r2SCAN+rVV10 predicts that tetragonal Bi5Ba8As in I-4, tetragonal has an average Bader charge of Ba of 1.24 e, an average Bader charge of Bi of -1.61 e and an average Bader charge of As of -1.83 e.
r²SCAN gives tetragonal InIr2Sr2Si in P4mm, tetragonal an average Bader charge of Sr of 1.30 e, an average Bader charge of Ir of -1.32 e, an average Bader charge of In of -0.37 e and an average Bader charge of Si of 0.42 e.
r²SCAN predicts that monoclinic Zn3ScY in C2/m, monoclinic has an average Bader charge of Y of 1.54 e, an average Bader charge of Sc of 1.41 e and an average Bader charge of Zn of -0.98 e.
r2SCAN+rVV10 gives monoclinic Bi6PtPd in C2/m, monoclinic an average Bader charge of Pd of -0.52 e, an average Bader charge of Pt of -0.86 e and an average Bader charge of Bi of 0.23 e.
r2SCAN+rVV10 gives triclinic C16H19BrO2S in P-1, triclinic an average Bader charge of C of 0.04 e, an average Bader charge of H of 0.03 e, an average Bader charge of O of -1.24 e, an average Bader charge of S of 1.35 e and an average Bader charge of Br of -0.10 e.
r²SCAN predicts that triclinic Co3Ge2Si in P1, triclinic has an average Bader charge of Co of -0.22 e, an average Bader charge of Ge of 0.14 e and an average Bader charge of Si of 0.39 e.
r²SCAN predicts that hexagonal Ni6MgP4 in P-6m2, hexagonal has an average Bader charge of Mg of 1.68 e, an average Bader charge of Ni of 0.15 e and an average Bader charge of P of -0.64 e.
r²SCAN gives orthorhombic TaGaO4 in Cmmm, orthorhombic an average Bader charge of Ga of 2.05 e, an average Bader charge of Ta of 3.05 e and an average Bader charge of O of -1.27 e.